Computed values

According to HSE, an O vacancy near the interface of monoclinic ZrO2 with its (001) face on amorphous SiO2 (0.6 Å into the amorphous SiO2 from interface 2, at a site bonded to 1 Si + 1 Zr) (remark: one site in one model; this method missed its lab check) has an isotropic Zr-91 hyperfine coupling of the atom with the most spin (charge state -1) of 54.5 MHz.